DFT results

According to HSE06 on r2SCAN geometries, Cd-substituted 4H-SiC (P63mc, 2.78% of C atoms replaced, dopant density 1.3×10²¹ cm⁻³) (neutral dopants periodically arranged on hexagonal sites (4 Si neighbors, symmetry 3m), undoped lattice constants from r2SCAN, SOC omitted) (remark: not checked against measurements; another form is close in energy, and other methods may prefer it) has a theoretical mean energy of the majority-spin Cd p level in the gap above the valence band edge of 1.76 eV, a theoretical bottom of the majority-spin cadmium p level in the gap above the valence band edge of 1.72 eV, a theoretical highest energy of the majority-spin Cd p-like gap state above the top of the valence band of 1.82 eV, a majority-spin Cd p gap-state occupancy of 100 % and a Cd-projected weight of the majority-spin Cd p level within the bandgap of 30 %.